Q: What does PET-OMat-S (machine-learned potential) give for Fe₃Co₃Zn₂C₂ (P4mm)?
A: The cell volume per atom is 10.5 Å3/atom.